Crystal  Case  Functional  Remark  Core-level Ge 3d5/2 binding energy (from the vacuum level of the adsorbate-free surface, calibrated to one measured line) [eV]  Core-level Ge 3d5/2 binding-energy shift (relative to the substrate's own line) [eV]
bare Si$_{0.5}$Ge$_{0.5}$(100) in the p(2×2) buckled-dimer reconstruction  surface Ge atom (bonded to 2 Ge and Si, and to O and Ru of the adsorbate; 2.7 Å below the adsorbate-free surface's top heavy atom) beside reacted RuO4 (split into ORu (on Ge and Si), 2 × O (on Ge and Si) and O (on Si)), 0.82 nm⁻² coverage  PBEsol ΔSCF on r2SCAN+rVV10 geometries  its lab check passed, but had no case like this; one random arrangement of the alloy; a 3p hole stands in for the 3d one; other products may be lower  34.44  0.52
Cl-terminated Ge(100)-(2×1) (one Cl per dimer atom)  surface Ge atom (bonded to Cl and 2 Ge, and to O of the adsorbate; 1.0 Å below the adsorbate-free surface's top heavy atom) beside reacted RuO4 (inserted into a surface bond), 0.78 nm⁻² coverage  PBEsol ΔSCF on r2SCAN+rVV10 geometries  its lab check passed, but had no case like this; a 3p hole stands in for the 3d one; other products may be lower  35.71  0.50